Computed values

Calculations on the (10-10) surface of Pd2AgSn2 in P-3m1 (7.8 Å film) with DFT (LDA) yield an E_vac − EF of 4.75 eV. With vdW-DF3-opt1, we obtain for 1T-SiTe₂ in P-3m1 (remark: doubtful) a density of states N(E) averaged over approximately EF ± 0.4 eV of 0.441 states/eV per atom. With hybrid DFT (HSE06), we obtain for FePtPd6Ni8 in Cmmm (remark: doubtful: it includes the strain energy of another functional's geometry) an E_form of -0.26 eV atom⁻¹. Calculations on an As atom occupying a Si lattice site (AsSi) (site 1 of 3) in cubic Mn₁₁Si₅ in Pm-3m (1/10 substitution) with r²SCAN+rVV10 (remark: doubtful: the cells may be in different spin or electronic states, so their differences needn't come from the stated change) yield a substitution energy of 0.33 eV. Calculations on an As atom occupying a Sn lattice site (AsSn) in trigonal SnPtCa in P31m (1/9 substitution) with MS-PBEl yield a density of states N(E) averaged over approximately EF ± 0.4 eV of 0.456 states/eV per atom. Calculations on orthorhombic AlPd₂Sr in Pmmn with DFT (LDA) yield an atomic volume of 20.8 Å³/atom. Calculations on a tetragonal Al₂Zr₃(100) slab in P4₂/mnm (11.4 Å slab) with DFT (r2SCAN) yield a mean distance to the closest neighbouring atom of 2.790 Å, an extent of the slab's atomic coordinates along the surface normal of 10.35 Å and a shortest nearest-neighbor distance of 2.632 Å. With optB88-vdW, we obtain for an Ir atom occupying a Ru lattice site (IrRu) in tetragonal Pt₂RuNb in P4/mmm (1/8 substitution) a density of states N(E) averaged over approximately EF ± 0.4 eV of 0.590 states/eV per atom.